non-spin-polarized r2SCAN+rVV10//rev-vdW-DF2 predicts that the reaction Mo(N(CH3)2)(NH2)* → Mo(N(CH3)2)* + NH2* on β-Mo2N(001) (remark: the same calculation in rev-vdW-DF2 missed its lab check; these minima needn't be the lowest) has an Ea (forward, from the last local minimum before the TS) of 1.071 eV and an ETS − E(local minimum just after the TS) of 0.172 eV.